{"compound": "freestanding HfO2 membrane with (101) faces and 6 cation layers, derived from the tetragonal P42/nmc polymorph", "system": "3.6 × 3.6 × 5.2 Å cell setting, adsorbate-free, 2 Hf-site Dy dopant(s) and 1 vacant O site(s) per 45 Å² cell, dopants at mid-thickness", "method": "r2SCAN on r2SCAN+rVV10 geometries", "remark": "not checked against measurements; the doped film is only metastable", "solution energy (taking up bixbyite Dy2O3 and giving off monoclinic HfO2) [eV per Dy]": -0.219, "absolute change in vacuum-level offset upon doping [eV]": 0.41}